## Na₂UBr₆ [No. 164]
r²SCAN+U shifted to the HSE06 gap results
refractive index at 589 nm (across c): 1.84
refractive index at 589 nm (along c): 1.83

## K4OF2 [Pbam]
r²SCAN shifted to the HSE06 gap results
refractive index at 589 nm (along a): 1.57
refractive index at 589 nm (along b): 1.56
refractive index at 589 nm (along c): 1.54

## UO₂(IO₃)₂ [No. 14]
r²SCAN shifted to the HSE06 gap results
refractive index at 589 nm (at 58° from c): 1.91
refractive index at 589 nm (at 31° from a): 2.07
refractive index at 589 nm (along b): 2.09

## In₂VF₆ [No. 14]
r²SCAN+U shifted to the HSE06 gap results
refractive index at 589 nm (at 58° from c): 0.85
refractive index at 589 nm (along b): 1.75
refractive index at 589 nm (at 20° from a): 1.91

## Cs₂Pt₃Se₄ [No. 69]
r²SCAN+rVV10 shifted to the HSE06 gap results
refractive index at 589 nm (along a): 2.89
refractive index at 589 nm (along b): 2.93
refractive index at 589 nm (along c): 2.97

## CaRuCl₆ [No. 12]
r²SCAN+rVV10 shifted to the HSE06 gap results
refractive index at 589 nm (at 38° from b): 1.79
refractive index at 589 nm (at 56° from c): 2.04
refractive index at 589 nm (at 37° from c): 2.09

## Ra₂Ca₂Bi₂S [No. 139]
r²SCAN shifted to the HSE06 gap with spin–orbit coupling results
refractive index at 589 nm (across c): 3.66
refractive index at 589 nm (along c): 4.19

## CsZnCrSe₃ [No. 11]
r²SCAN+rVV10 shifted to the HSE06 gap results
refractive index at 589 nm (at 19° from a): 2.68
refractive index at 589 nm (at 43° from c): 3.23
refractive index at 589 nm (along b): 3.41

## CrVW2O8 [Cmmm]
r²SCAN+U shifted to the HSE06 gap results
refractive index at 589 nm (along a): 3.36
refractive index at 589 nm (along b): 2.59
refractive index at 589 nm (along c): 2.69

## C₁₂H₁₆N₄Na [No. 15]
r²SCAN+rVV10 shifted to the HSE06 gap results
refractive index at 589 nm (at 52° from c): 1.60
refractive index at 589 nm (along b): 2.07
refractive index at 589 nm (at 30° from a): 2.57

## BiCl₂F [No. 71]
r²SCAN shifted to the HSE06 gap with spin–orbit coupling results
refractive index at 589 nm (along a): 2.43
refractive index at 589 nm (along b): 1.95
refractive index at 589 nm (along c): 2.25

## Ac₂MgMoO₆ [No. 2]
r²SCAN+U shifted to the HSE06 gap results
refractive index at 589 nm (at 34° from c): 2.18
refractive index at 589 nm (at 28° from a): 2.25
refractive index at 589 nm (at 31° from b): 2.26

## NaScTe₂ [No. 166]
r²SCAN shifted to the HSE06 gap with spin–orbit coupling results
refractive index at 589 nm (across c): 3.61
refractive index at 589 nm (along c): 2.90

## Rb₂MnSeS₂ [No. 12]
r²SCAN+rVV10 shifted to the HSE06 gap results
refractive index at 589 nm (along b): 1.96
refractive index at 589 nm (at 7° from a): 2.69
refractive index at 589 nm (nearly perpendicular to the ab plane): 4.06

## LiThAsO [No. 129]
r²SCAN shifted to the HSE06 gap results
refractive index at 589 nm (across c): 3.59
refractive index at 589 nm (along c): 3.20

## Co₂(PO₄)Cl [No. 15]
r²SCAN+U shifted to the HSE06 gap results
refractive index at 589 nm (at 9° from b): 1.79
refractive index at 589 nm (at 17° from c): 1.80
refractive index at 589 nm (at 28° from a): 1.84

## Li3FeIn2O6 [C2/m]
r²SCAN+U shifted to the HSE06 gap results
refractive index at 589 nm (perpendicular to the ab plane): 1.94
refractive index at 589 nm (along a): 2.03
refractive index at 589 nm (along b): 2.04

## TlSrF₅ [No. 15]
r²SCAN shifted to the HSE06 gap results
refractive index at 589 nm (at 39° from c): 1.63
refractive index at 589 nm (at 41° from a): 1.66
refractive index at 589 nm (along b): 1.66

## SnHPO₃ [No. 9]
r²SCAN+rVV10 shifted to the HSE06 gap results
refractive index at 589 nm (at 52° from a): 1.89
refractive index at 589 nm (along b): 1.94
refractive index at 589 nm (at 19° from c): 1.95

## K₃TaS₄ [No. 62]
r²SCAN+rVV10 shifted to the HSE06 gap results
refractive index at 589 nm (along a): 2.12
refractive index at 589 nm (along b): 2.13
refractive index at 589 nm (along c): 2.11

## C₁₈H₁₃FO₂ [No. 4]
r²SCAN+rVV10 shifted to the HSE06 gap results
refractive index at 589 nm (nearly perpendicular to the bc plane): 1.71
refractive index at 589 nm (along b): 1.88
refractive index at 589 nm (at 8° from c): 2.16

## Pb₃Cd₃(BO₃)₄ [No. 176]
r²SCAN shifted to the HSE06 gap results
refractive index at 589 nm (across c): 1.99
refractive index at 589 nm (along c): 1.98

## MnV₅O₁₂ [No. 5]
r²SCAN+U shifted to the HSE06 gap results
refractive index at 589 nm (at 15° from a): 1.60
refractive index at 589 nm (along b): 1.80
refractive index at 589 nm (at 35° from c): 1.98

## CuMnP₂O₇ [No. 5]
r²SCAN+U shifted to the HSE06 gap results
refractive index at 589 nm (at 17° from c): 1.78
refractive index at 589 nm (at 33° from a): 1.91
refractive index at 589 nm (along b): 4.06

## Na2CeMnSe4 [P2/m]
r²SCAN shifted to the HSE06 gap results
refractive index at 589 nm (at 9° from a): 2.09
refractive index at 589 nm (nearly perpendicular to the ab plane): 2.45
refractive index at 589 nm (along b): 2.54

## AgSCl₅ [No. 74]
r²SCAN+rVV10 shifted to the HSE06 gap results
refractive index at 589 nm (along a): 2.66
refractive index at 589 nm (along b): 3.60
refractive index at 589 nm (along c): 2.59

## RaYbF₅ [No. 15]
r²SCAN shifted to the HSE06 gap results
refractive index at 589 nm (at 29° from a): 1.49
refractive index at 589 nm (at 31° from c): 1.50
refractive index at 589 nm (along b): 1.50

## CsFe(SeO3)(SeO4) [R32]
r²SCAN+U shifted to the HSE06 gap results
refractive index at 589 nm (across c): 1.88
refractive index at 589 nm (along c): 1.75

## KTl₄I₅ [No. 71]
r²SCAN shifted to the HSE06 gap with spin–orbit coupling results
refractive index at 589 nm (along a): 2.53
refractive index at 589 nm (along b): 2.59
refractive index at 589 nm (along c): 2.53

## KSrNpO4 [I4mm]
r²SCAN shifted to the HSE06 gap results
refractive index at 589 nm (across c): 1.88
refractive index at 589 nm (along c): 1.94

## AgAlTeSe [No. 24]
r²SCAN+rVV10 shifted to the HSE06 gap results
refractive index at 589 nm (along a): 2.87
refractive index at 589 nm (along b): 2.85
refractive index at 589 nm (along c): 2.89

## YTiNbO₆ [No. 163]
r²SCAN shifted to the HSE06 gap results
refractive index at 589 nm (across c): 2.25
refractive index at 589 nm (along c): 2.10